Within r2SCAN, chlorine interstitial (Cl_i) in amorphous InGaZnO₄ (charge -1, as a chloride ion, with Cl bonded to In at 2.58 Å) (remark: a learned potential made the glass) is found to have a highest harmonic frequency from a partial Hessian of the defect atoms only of 225 cm-1.